Computed values

derived from Berry phases for the Born charges (r²SCAN) gives LaZr$_9$O$_{20}$ (P1, triclinic) a largest principal Born charge of Zr of 6.45 e.